Calculated properties

r2SCAN run on amorphous InGaZnO4 (a-InGaZnO4), O atom (bonded to 1 In, 1 Ga and 2 Zn; 3.22 Å from the defect) at an O vacancy (charge +2; the missing O was bonded to 1 In, 1 Ga and 1 Zn; nearest metals In at 2.1 Å, Zn at 2.2 Å, Ga at 2.4 Å, Zn at 2.9 Å and Zn at 3.0 Å) (remark: not checked against measurements; a learned potential made the glass; without the cell's charged background, about 0.2 eV higher per unit of positive charge; with the core hole its sign may differ) finished: O 1s binding energy shift without final-state effects, relative to the O average in the defect-free film = -0.13 eV, change in the atom's initial-state O 1s binding energy on introducing the defect = 0.08 eV
r2SCAN run on In-Ga-O in the amorphous phase (In:Ga at. ratio 2:1), O atom (bonded to 3 In and 1 Ga; 3.32 Å from the defect) at an O vacancy holding one H (charge -1; as H on metal; the missing O was bonded to 2 In and 1 Ga; nearest metals In at 1.4 Å, In at 1.9 Å, Ga at 2.2 Å, In at 3.4 Å and In at 3.4 Å) (remark: not checked against measurements; a learned potential made the glass; metals trap two of the electrons, and in HSE06 such forms are almost never as stable as charge +1; without the cell's charged background, about 0.2 eV higher per unit of positive charge; with the core hole its sign may differ) finished: O 1s binding energy shift without final-state effects, relative to the O average in the defect-free film = 0.46 eV, change in the atom's initial-state O 1s binding energy on introducing the defect = 0.27 eV
r2SCAN run on amorphous multicomponent oxide with In, Ga and Zn cations in a mole ratio of 1:2:1, O atom (bonded to 3 Ga; 3.78 Å from the defect) at an O vacancy holding one H (charge -1; as H on metal; the missing O was bonded to 2 In and 1 Ga; nearest metals Ga at 1.6 Å, In at 1.9 Å, In at 2.3 Å, In at 3.2 Å and Zn at 3.3 Å) (remark: not checked against measurements; a learned potential made the glass; metals trap two of the electrons, and in HSE06 such forms are almost never as stable as charge +1; without the cell's charged background, about 0.2 eV higher per unit of positive charge; with the core hole its sign may differ) finished: O 1s binding energy shift without final-state effects, relative to the O average in the defect-free film = 0.79 eV, change in the atom's initial-state O 1s binding energy on introducing the defect = -0.04 eV
r2SCAN run on amorphous Ga2O3 (a-Ga2O3), O atom (bonded to 3 Ga; 4.00 Å from the defect) at interstitial H (charge -1; as H on metal; nearest metals Ga at 1.6 Å, Ga at 2.4 Å, Ga at 2.6 Å, Ga at 2.9 Å and Ga at 2.9 Å) (remark: not checked against measurements; a learned potential made the glass; the structure isn't a minimum in HSE06; usually not the lowest form at this charge; without the cell's charged background, about 0.2 eV higher per unit of positive charge; with the core hole its sign may differ) finished: O 1s binding energy shift without final-state effects, relative to the O average in the defect-free film = 0.52 eV, change in the atom's initial-state O 1s binding energy on introducing the defect = 0.06 eV
r2SCAN run on Ga-Zn-O in the amorphous phase (Ga:Zn at. ratio 1:5), O atom (bonded to 2 Ga and 1 Zn; 3.62 Å from the defect) at an O vacancy (charge +2; the missing O was bonded to 1 Ga and 3 Zn; nearest metals Zn at 2.1 Å, Zn at 2.2 Å, Zn at 2.3 Å, Ga at 2.4 Å and Zn at 3.5 Å) (remark: not checked against measurements; a learned potential made the glass; includes a lasting rearrangement of the glass; without the cell's charged background, about 0.2 eV higher per unit of positive charge; with the core hole its sign may differ) finished: O 1s binding energy shift without final-state effects, relative to the O average in the defect-free film = 0.52 eV, change in the atom's initial-state O 1s binding energy on introducing the defect = 0.52 eV
r2SCAN run on amorphous In-Ga-Zn oxide (In:Ga:Zn = 2:1:1), O atom (bonded to 1 Ga and 2 Zn; 2.42 Å from the defect) at interstitial H (charge -1; as H on metal; nearest metals In at 1.8 Å, Zn at 1.9 Å, Zn at 1.9 Å, Zn at 2.3 Å and Ga at 3.2 Å) (remark: not checked against measurements; a learned potential made the glass; usually not the lowest form at this charge; without the cell's charged background, about 0.2 eV higher per unit of positive charge; with the core hole its sign may differ) finished: O 1s binding energy shift without final-state effects, relative to the O average in the defect-free film = -0.41 eV, change in the atom's initial-state O 1s binding energy on introducing the defect = -0.45 eV
r2SCAN run on In-Zn-O in the amorphous phase (In:Zn at. ratio 1:3), O atom (bonded to 1 In and 3 Zn; 2.72 Å from the defect) at interstitial H (charge -1; as a hydroxyl; nearest metals Zn at 2.4 Å, Zn at 2.5 Å, Zn at 2.6 Å, Zn at 2.6 Å and Zn at 2.7 Å) (remark: not checked against measurements; a learned potential made the glass; it may ionize in a larger cell; metals trap two of the electrons, and in HSE06 such forms are almost never as stable as charge +1; without the cell's charged background, about 0.2 eV higher per unit of positive charge; with the core hole its sign may differ) finished: O 1s binding energy shift without final-state effects, relative to the O average in the defect-free film = 0.24 eV, change in the atom's initial-state O 1s binding energy on introducing the defect = -0.06 eV
r2SCAN run on In-Zn-O in the amorphous phase (In:Zn at. ratio 2:1), O atom (bonded to 4 Zn; 2.74 Å from the defect) at interstitial H (charge +1; as a hydroxyl; nearest metals In at 2.6 Å, In at 2.6 Å, Zn at 2.7 Å, Zn at 2.8 Å and Zn at 3.0 Å) (remark: not checked against measurements; a learned potential made the glass; includes a lasting rearrangement of the glass; without the cell's charged background, about 0.2 eV higher per unit of positive charge; with the core hole its sign may differ) finished: O 1s binding energy shift without final-state effects, relative to the O average in the defect-free film = -0.06 eV, change in the atom's initial-state O 1s binding energy on introducing the defect = -0.13 eV
r2SCAN run on amorphous multicomponent oxide with In, Ga and Zn cations in a mole ratio of 5:1:3, O atom (bonded to 1 In and 2 Zn; to 1 In and 3 Zn without the defect; 2.75 Å from the defect) at interstitial H (charge -1; as H on metal; nearest metals Zn at 1.7 Å, In at 1.8 Å, Zn at 2.6 Å, Zn at 3.1 Å and Ga at 3.2 Å) (remark: not checked against measurements; a learned potential made the glass; usually not the lowest form at this charge; without the cell's charged background, about 0.2 eV higher per unit of positive charge; with the core hole its sign may differ) finished: O 1s binding energy shift without final-state effects, relative to the O average in the defect-free film = -0.21 eV, change in the atom's initial-state O 1s binding energy on introducing the defect = -0.11 eV
r2SCAN run on In-Zn-O in the amorphous phase (In:Zn at. ratio 1:1), O atom (bonded to 1 In and 3 Zn; 3.03 Å from the defect) at an O vacancy (charge 0; the missing O was bonded to 1 In and 3 Zn; nearest metals In at 1.5 Å, Zn at 1.7 Å, Zn at 2.4 Å, Zn at 2.4 Å and In at 3.4 Å) (remark: not checked against measurements; a learned potential made the glass; with the core hole its sign may differ) finished: O 1s binding energy shift without final-state effects, relative to the O average in the defect-free film = 0.24 eV, change in the atom's initial-state O 1s binding energy on introducing the defect = 0.19 eV
r2SCAN run on amorphous multicomponent oxide with In, Ga and Zn cations in a mole ratio of 3:1:2, O atom (bonded to 3 In and 1 Zn; 3.47 Å from the defect) at interstitial H (charge -1; as a hydroxyl; nearest metals Zn at 2.5 Å, Ga at 2.6 Å, Zn at 2.6 Å, Zn at 2.6 Å and In at 2.7 Å) (remark: not checked against measurements; a learned potential made the glass; it may ionize in a larger cell; metals trap two of the electrons, and in HSE06 such forms are almost never as stable as charge +1; includes a lasting rearrangement of the glass; without the cell's charged background, about 0.2 eV higher per unit of positive charge; with the core hole its sign may differ) finished: O 1s binding energy shift without final-state effects, relative to the O average in the defect-free film = 0.19 eV, change in the atom's initial-state O 1s binding energy on introducing the defect = 0.05 eV
r2SCAN run on amorphous multicomponent oxide with In, Ga and Zn cations in a mole ratio of 4:2:3, O atom (of a hydroxyl; neighbours In at 2.24 Å (which has 5 O), In at 2.26 Å (6 O), In at 2.32 Å (6 O); H at 0.984 Å; 0.98 Å from the defect) at interstitial H (charge -1; as a hydroxyl; nearest metals In at 2.3 Å, Zn at 2.5 Å, In at 2.6 Å, Zn at 2.8 Å and In at 2.9 Å) (remark: not checked against measurements; a learned potential made the glass; metals trap two of the electrons, and in HSE06 such forms are almost never as stable as charge +1; includes a lasting rearrangement of the glass; without the cell's charged background, about 0.2 eV higher per unit of positive charge; with the core hole its sign may differ) finished: O 1s binding energy shift without final-state effects, relative to the O average in the defect-free film = 0.67 eV, change in the atom's initial-state O 1s binding energy on introducing the defect = 1.13 eV